Computed values

r2SCAN+rVV10 run on tetragonal thorium monoselenide (ThSe) in I4₁md, (105) facet finished: surface energy = 1.2 J/m2
r2SCAN+rVV10 run on NiAs-type TiTe in P63/mmc, no spin finished: formation energy = -0.7 eV/atom
r2SCANh run on triclinic Ag₁₆Cd₇PdGe₈S₃₂ in P1 finished: calculated band gap = 1.0 eV
r2SCAN+rVV10 run on Ga6Te5Se in P-1, (10-1) surface finished: ionization potential = 5.3 eV
r2SCAN run on trigonal BaHf₆Ta₂Sb₄S₂₄ in P3̄1m finished: mean surface energy of the equilibrium shape = 0.18 J/m², share of the equilibrium shape on its main form of face = 61 %, flatness of the equilibrium shape = 3.88, elongation of the equilibrium shape = 1, sphericity of the equilibrium shape = 0.68, formation energy of a 5 nm particle = -1.215 eV per atom
r2SCAN+rVV10 run on triclinic Pb₇HTe₇ in P1 finished: density = 7.97 g/cm³, cohesive energy = 3.10 eV/atom, states at Fermi level = 0.203 per eV per atom
r2SCAN run on tetragonal TiCoGa₅ in P4/mbm finished: calculated band gap = 0.0 eV
r2SCAN+rVV10 run on tetragonal Zr₅AsSe₄ in I4/mmm finished: magnetic moment = 0.0 μB/atom
r2SCAN run on cubic CuV₄S₈ in F4̄3m finished: largest atomic moment = 1.29 μB, magnetisation = 0.27 T, size of the spin polarisation at Fermi level = 81 %, lead of parallel spins over the best other order = 5 meV per magnetic atom
r2SCAN run on monoclinic Sr₃InNb₈O₁₆ in P2₁/m finished: density = 5.84 g/cm³, energy above competing phases = 51 meV/atom, cohesive energy = 6.47 eV/atom, states at Fermi level = 0.08 per eV per atom
HSE06 run on cubic Mn₂Ge₃O₈ in P4₃32 finished: volume = 11 Å³/atom
r2SCAN run on BaAl2C2 in I4/mcm finished: shear modulus = 28 GPa, Young's modulus = 74 GPa
r2SCAN run on orthorhombic Sr₃Zr₂O₅S₂ in Cmc2₁ finished: magnetic moment = 0.0 μB/atom
r2SCAN+rVV10 run on tetragonal K₂PtSiTe₄ in I4/mcm finished: calculated band gap = 1.2 eV
r2SCANh run on triclinic Y₈AgIn₇O₂₄ in P1̄ finished: calculated band gap = 1.6 eV
r2SCAN run on Zn2AuAlSe4 in R-3m, (10-14) surface finished: surface energy = 0.4 J/m2
RPBE run on ZrPtSi in Pnma, (210) surface, slab: large finished: adsorption energy of CO by RPBE = -1.03 eV
HSE06 run on wurtzite-derived Zn₃MoN₄ finished: magnetic moment = 0.0 μB/atom
r2SCAN run on Ba3Ag2O5 in Immm finished: density = 6.68 g/cm³, energy above competing phases = 5 meV/atom, cohesive energy = 4.47 eV/atom, states at Fermi level = 0.18 per eV per atom
HSE06 run on monoclinic Cs₂Cu₂TiGeO₆ in P2₁/m finished: calculated band gap = 3.5 eV
r2SCAN run on tetragonal Ca₅Si₂Sb in I4/mcm, point defect Va_Ca⁰, calcium chemical potential at its upper limit finished: formation energy = 1.4 eV
HSE06 run on orthorhombic perovskite strontium metaplumbate finished: magnetic moment = 0.0 μB/atom
r2SCAN run on trigonal BaCaSiO₄ in P3m1 finished: formation energy = -3.3 eV/atom
HSE06 run on Hf2TiO6 in P21/c finished: calculated band gap = 4.8 eV